First-principles data

With r2SCAN+rVV10, we obtain for orthorhombic As3Sn2Zn (Imm2) a calculated density of 5.53 g cm⁻³, an energy above the lowest-energy combination of other phases of 95 meV/atom, a cohesion energy of 3.07 eV per atom and a total DOS at the Fermi energy of 0.19 per eV per atom.